the reaction Ru(CH2CHCH2)2(cod)* → Ru(CH2CHCH2)(CH2CCH2)(cod)* + H* on Ru(0001) precovered with 7.5 NH per nm², 1.59 nm² cell, cod: 1,5-cyclooctadiene | r2SCAN+rVV10//rev-vdW-DF2 (remark: the same calculation in rev-vdW-DF2 missed its lab check on clean surfaces' barriers; the layer has a lower arrangement that the search missed; any barrier to entering the layer is left out) | energy of the transition state relative to the gas-phase reactant -0.62 eV
a single Ti adatom on Au(111) | RPBE (remark: the same calculation in r2SCAN+rVV10 missed its lab check on barriers; the adatom is metastable, as it's lower once it enters or rearranges the surface) | hopping diffusion barrier in the easiest direction 0.029 eV | barrier for exchange with a surface atom 0.118 eV
bare ZrO$_{2}$(001) (monoclinic, rearranged, 0.9 HBr adsorbed per nm²), A = 1.07 nm² per surface cell | r2SCAN+rVV10 | highest occupied level of the slab's upper half (relative to vacuum) -7.67 eV | lowest unoccupied level of the slab's upper half (relative to vacuum) -3.26 eV
amorphous indium gallium oxide with an atomic In:Ga ratio of 2:1, O atom (bonded to 2 In and 1 Ga; 3.16 Å from the defect) at interstitial H (charge +1; as a hydroxyl; nearest metals In at 2.5 Å, In at 2.6 Å, In at 2.8 Å, Ga at 2.9 Å and In at 3.0 Å) | r²SCAN (remark: not checked against measurements; a learned potential made the glass; includes a lasting rearrangement of the glass; without the cell's charged background, about 0.2 eV higher per unit of positive charge; with the core hole its sign may differ) | initial-state O 1s binding-energy shift (relative to its element's mean in the defect-free film) -0.05 eV | initial-state O 1s binding-energy shift (relative to the same atom without the defect) -0.04 eV